Calculated properties

With r2SCAN+rVV10, we obtain for the etch step (*Si)3Si(OH) + H2O(g) + H2O(g) → (*Si)2Si(OH)2 + *SiH + H2O(g) (H2O breaking the Si-Si back bond, with a second H2O as the proton's relay) on slab of Si(111) whose top-layer atoms are each capped with one H (1.15 nm² slab model) a d(Si–O) of the new bond in the product of 1.65 angstrom and a d(Si–H) of the new bond in the product of 1.49 angstrom. With r2SCAN+rVV10, we obtain for the reaction O-H* + SiMe3(NEt2) → O-SiMe3* + HNEt2 (SiMe3(NEt2) = (diethylamino)trimethylsilane) on methylated amorphous SiO2 (a model of SiOCH), with 2.8 Si-CH3 and 1.4 OH per nm² (1.45 nm² cell) (remark: one patch of a glass that a learned potential made; the slab may have a lower form) a d(Si–O) of the new bond in the product of 1.65 angstrom. Calculations on the etch step (*N)2(*NH)SiF + H2O(g) → (*N)2SiF(OH)···*NH2 (H2O adding across the Si-N back bond (to *NH)) on β-phase Si3N4 (0001) surface functionalized with OH at 6.0 groups/nm² and NH at 6.0 groups/nm² (1.50 nm² slab model) with r2SCAN+rVV10 (remark: the surface is metastable, as it has a lower form) yield a d(Si–O) of the new bond in the product of 1.73 angstrom and a d(N–H) of the new bond in the product of 1.02 angstrom. With r2SCAN+rVV10, we obtain for the reaction SiH3Me → SiH2Me* + H* (SiH3Me = methylsilane) on amorphous Al2O3 with 7.2 OH per nm² (1.11 nm² cell) (remark: one patch of a glass that a learned potential made; the slab has a lower form) a d(Si–O) of the new bond in the product of 1.73 angstrom and a d(H–Al) of the new bond in the product of 1.60 angstrom. With r2SCAN+rVV10, we obtain for the reaction O-H* + SiMe2(NMe2)2 → O-SiMe2(NMe2)* + HNMe2 (SiMe2(NMe2)2 = bis(dimethylamino)dimethylsilane) on amorphous HfO2 with 6.7 OH per nm² (1.19 nm² cell) (remark: one patch of a glass that a learned potential made; other bonds change too) a d(Si–O) of the new bond in the product of 1.63 angstrom.